DFT results

AgPd2F11 [Ibam]
functional: r2SCAN+rVV10
m*h,a: 8.3 m_e
hole effective mass along the b axis: 9.7 m_e
hole mass parallel to the c-axis: 17 m_e

In3CrCl6 [R-3c]
functional: r2SCAN+U+rVV10
valence-band hole effective mass within the ab plane: 0.73 m_e
hole mass parallel to the c-axis: 3.2 m_e

AgCu(NH3)4(SCN)3 [C2/m]
functional: r2SCAN+rVV10
hole effective mass along the b axis: 17 m_e
hole eff. mass (8° from ab-plane normal): 17 m_e

AsPO5 [P212121]
functional: r²SCAN
m*h,a: 2.6 m_e
hole effective mass along the b axis: 21 m_e

Cs2PbCu2Cl6 [C2/m]
functional: r2SCAN+rVV10
mh* along [10−1]: 3.5 m_e
hole effective mass along the b axis: 4.7 m_e
hole eff. mass (22° from ab-plane normal): 10 m_e

Ca4PI5 [C2/m]
functional: r2SCAN+rVV10
hole effective mass along the b axis: 0.45 m_e
m* of holes at 3° from the c-axis: 5.0 m_e
hole mass 3° off the bc-plane normal: 19 m_e

wurtz-kesterite Ag2CdSnS4
functional: r2SCAN+rVV10
hole effective mass along the b axis: 1.0 m_e
hole eff. mass (5° from ab-plane normal): 1.4 m_e
m* of holes at 5° from the a-axis: 1.6 m_e

HgCdAt4 [P-4m2]
functional: r2SCAN+rVV10
valence-band hole effective mass within the ab plane: 0.87 m_e
hole mass parallel to the c-axis: 1.3 m_e

La2MoO6 [C2/c]
functional: r²SCAN
hole mass parallel to the c-axis: 1.1 m_e

SiTe2 [Ibam]
functional: r2SCAN+rVV10
hole effective mass along the b axis: 0.75 m_e
hole mass parallel to the c-axis: 0.86 m_e
m*h,a: 1.2 m_e

SeICl [P1]
functional: r2SCAN+rVV10
effective mass of holes at 13° to the ac-plane normal: 0.53 m_e
hole mass mh at 7 degrees from [10−1]: 1.0 m_e
hole mass mh at 12 degrees from [101]: 5.2 m_e

La5Nb2O12 [C2/m]
functional: r²SCAN
hole effective mass along the b axis: 10 m_e

BaCoRuO6 [P312]
functional: r2SCAN+U
valence-band hole effective mass within the ab plane: 1.5 m_e
hole mass parallel to the c-axis: 14 m_e

KThO(AsO4) [C2/c]
functional: r²SCAN
hole mass parallel to the c-axis: 0.40 m_e

YPSe2S2 [P-1]
functional: r2SCAN+rVV10
effective mass of holes at 4° to the ac-plane normal: 1.4 m_e
m* of holes at 13° from the a-axis: 2.1 m_e
hole eff. mass (13° from ab-plane normal): 3.4 m_e

C11H14N2OS [P-1]
functional: r2SCAN+rVV10
effective mass of holes at 25° to the ac-plane normal: 7.6 m_e
hole mass mh at 4 degrees from [101]: 15 m_e

Ag4ScF7 [C2/m]
functional: r²SCAN
hole effective mass along the b axis: 3.3 m_e
m* of holes at 2° from the c-axis: 8.2 m_e
hole mass 2° off the bc-plane normal: 47 m_e

Rb2LiBO3 [C2]
functional: r²SCAN
m* of holes at 3° from the c-axis: 5.7 m_e

TlAuI6 [P-1]
functional: r2SCAN+rVV10
hole mass mh at 9 degrees from [1−1−1]: 0.60 m_e
hole mass mh at 22 degrees from [110]: 1.2 m_e
hole mass mh at 22 degrees from [1−11]: 3.3 m_e

C18H22N8O2S2 [P-1]
functional: r2SCAN+rVV10
hole mass mh at 14 degrees from [1−11]: 1.6 m_e
hole mass mh at 22 degrees from [1−1−1]: 4.6 m_e
hole mass mh at 16 degrees from [110]: 34 m_e

CmPoBr [P4/nmm]
functional: r2SCAN+rVV10
valence-band hole effective mass within the ab plane: 0.22 m_e
hole mass parallel to the c-axis: 3.2 m_e

KBaAs [P63/mmc]
functional: r2SCAN+rVV10
valence-band hole effective mass within the ab plane: 0.56 m_e
hole mass parallel to the c-axis: 0.13 m_e

Ag3CuO2 [R-3m]
functional: r²SCAN
valence-band hole effective mass within the ab plane: 1.2 m_e
hole mass parallel to the c-axis: 0.36 m_e

orthorhombic LaP5O14
functional: r²SCAN
m*h,a: 19 m_e
hole mass parallel to the c-axis: 26 m_e
hole effective mass along the b axis: 39 m_e

Bi3AsTe3 [P21/m]
functional: r2SCAN+rVV10
hole effective mass along the b axis: 0.46 m_e
m* of holes at 12° from the a-axis: 0.64 m_e
hole eff. mass (12° from ab-plane normal): 1.3 m_e

C16H12CdO5 [P2/c]
functional: r2SCAN+rVV10
hole mass parallel to the c-axis: 1.4 m_e
hole effective mass along the b axis: 3.6 m_e
m*h,a: 31 m_e

LiLa4RhO8 [Cmmm]
functional: r²SCAN
hole effective mass along the b axis: 13 m_e
m*h,a: 27 m_e

Fr3NaBr4 [Cmmm]
functional: r2SCAN+rVV10
hole effective mass along the b axis: 0.79 m_e
hole mass parallel to the c-axis: 4.8 m_e
m*h,a: 5.1 m_e

CuNiRhF6 [P42nm]
functional: r2SCAN+U
valence-band hole effective mass within the ab plane: 5.0 m_e

C14H15ClN2 [P21]
functional: r2SCAN+rVV10
m*h,a: 3.8 m_e
hole effective mass along the b axis: 9.9 m_e

CeNF [R-3m]
functional: r²SCAN
valence-band hole effective mass within the ab plane: 1.0 m_e

La2Fe2O3S2 [I4/mmm]
functional: r²SCAN
valence-band hole effective mass within the ab plane: 3.7 m_e